DFT results

We ran r2SCAN+rVV10 on NiSBr (space group Pmmn) and found that its mean Bader atomic volume of nickel is 9.6 Å3, its mean Bader atomic volume of sulfur is 20.0 Å3 and its mean Bader atomic volume of bromine is 30.0 Å3.
When MgGeF6 (magnesium hexafluorogermanate) (space group P312) is calculated with DFT (r2SCAN), the mean Bader atomic volume of magnesium is 4.6 Å3, the mean Bader atomic volume of germanium is 5.4 Å3 and the mean Bader atomic volume of fluorine is 13.0 Å3.
When La2In3 (space group P4/mbm) is calculated with DFT (r2SCAN), the mean Bader atomic volume of lanthanum is 26.6 Å3 and the mean Bader atomic volume of indium is 32.8 Å3.
We ran r2SCAN+rVV10 on BaGdAuSe2S (space group Cmcm) and found that its mean Bader atomic volume of barium is 26.0 Å3, its mean Bader atomic volume of gadolinium is 16.8 Å3, its mean Bader atomic volume of gold is 22.9 Å3, its mean Bader atomic volume of selenium is 31.5 Å3 and its mean Bader atomic volume of sulfur is 24.7 Å3.
When Fe2Pd8As (space group C2/m) is calculated with DFT (r2SCAN), the mean Bader atomic volume of iron is 10.6 Å3, the mean Bader atomic volume of palladium is 15.7 Å3 and the mean Bader atomic volume of arsenic is 14.8 Å3.
We ran DFT (r2SCAN) on Ac3MnRe2N8 (space group P-3m1) and found that its mean Bader atomic volume of manganese is 9.5 Å3, its mean Bader atomic volume of actinium is 22.0 Å3, its mean Bader atomic volume of rhenium is 12.2 Å3 and its mean Bader atomic volume of nitrogen is 14.5 Å3.
When Na2CeCu2Se4 (space group C2/m) is calculated with DFT (r2SCAN), the mean Bader atomic volume of sodium is 10.3 Å3, the mean Bader atomic volume of cerium is 18.9 Å3, the mean Bader atomic volume of copper is 14.2 Å3 and the mean Bader atomic volume of selenium is 34.1 Å3.
When Ba5Pt2Au5 (space group C2/m) is calculated with DFT (r2SCAN), the mean Bader atomic volume of barium is 27.5 Å3, the mean Bader atomic volume of platinum is 28.5 Å3 and the mean Bader atomic volume of gold is 33.5 Å3.